Simulation summary

r2SCAN+rVV10 gives (0001)-oriented wurtzite-type Al0.86B0.14N between N-terminated MoN(0001) electrodes at zero bias (8 cation planes thick, ordered alloy with zigzag chains of the rarer cation, NiAs-type MoN strained to fit the film, abrupt single-domain model, at the interface that the polarization points toward) (remark: not checked against measurements; the electrode is strained by up to 6.4%; an electrode reconstructed) a 2D density of N_film–N_electrode contact pairs of 1.8 per nm², a minimum N–N contact distance across the film/electrode interface of 1.45 Å, a mean interatomic distance for film–electrode N···N contacts of 1.45 Å, an areal density of contacts between aluminum in the film and nitrogen in the electrode of 17.9 per nm², a shortest Al(film)–N(electrode) distance of 1.85 Å and an average Al(film)–N(electrode) contact distance of 2.04 Å.